Calculated properties

Q: What does HSE06 ΔSCF on r2SCAN+rVV10 geometries give for a surface Zn atom (bonded to 5 O; 1.1 Å below the adsorbate-free surface's top heavy atom; one of 2 alike) beside intact adsorbed aniline on hydroxylated wurtzite ZnO(0001), with 5.6 bridging OH per nm² (coverage 0.92 per nm²) (remark: the slab has an unscreened polarization field; the slab's own field lowers the top's lines by roughly 0.2 eV against the substrate's; a bond of the surface opens)?
A: The Zn 2p3/2 relative binding energy (substrate line set to zero) is 0.01 eV.

Q: What does r2SCAN ΔSCF on r2SCAN+rVV10 geometries give for a Zn atom (bonded to 2 Cl, and to 2 O of the surface) of intact adsorbed ZnCl2 on amorphous InGaZnO<sub>4</sub> with a surface OH density of 6.9 nm⁻² (coverage 0.86 per nm²) (remark: its lab check passed, but had no case like this; one small patch, and a learned potential made the glass; the surface is metastable, as it has a lower form; a bond of the surface opens)?
A: The Zn 2p3/2 relative binding energy (substrate line set to zero) is 1.21 eV, the initial-state term of ΔE<sub>B</sub>(Zn 2p3/2) relative to the substrate line is 1.08 eV and the final-state (screening) contribution to the Zn 2p3/2 binding energy shift from the substrate line is 0.13 eV.

Q: What does r2SCAN ΔSCF on r2SCAN+rVV10 geometries give for a Zn atom (in CH3Zn; bonded to C, and to 2 O of the surface) of reacted ZnMe2 (split into CH3Zn (on O) and CH3 (on Al)) on pristine α-Al<sub>2</sub>O<sub>3</sub>(0001) (coverage 0.73 per nm²) (remark: not checked against measurements; other products may be lower)?
A: The core-level Zn 2p3/2 binding-energy shift (relative to Zn bonded to 2 C in gaseous ZnMe2) is -2.23 eV, the initial-state part of the Zn 2p3/2 shift (relative to Zn bonded to 2 C in gaseous ZnMe2) is -1.38 eV and the final-state (screening) part of the Zn 2p3/2 shift (relative to Zn bonded to 2 C in gaseous ZnMe2) is -0.85 eV.